| Crystal | System | Method | Remark | Result |
|---|---|---|---|---|
| otherwise hydrogen-covered silicon (110) face | band of the symmetric C-H stretch of CH3 bonded to Si (one mode per cell) at the reacting site after the step SiH3CH3(g) → SiH2CH3* + H* (at two bonded surface atoms (bare Si and bare Si)), 1.3 nm² surface cell | rev-vdW-DF2 | the product may have lower forms | mean bond distance of the stretching bonds 1.102 Å |
| α-quartz SiO2(10-10) with 7.6 vicinal silanols per nm² | band of the Si-O stretch of OH bonded to Si (mixed with the motion of the slab's own bonds; the higher in wavenumber of 2 such; 5 modes per cell), 1.3 nm² surface cell | r2SCAN+rVV10 | - | mean bond distance of the stretching bonds 1.616 Å; Cartesian force constant of the bonded pair projected onto the bond axis 28.2 eV/Å²; portion of the band attributable to the stated motion 72 % |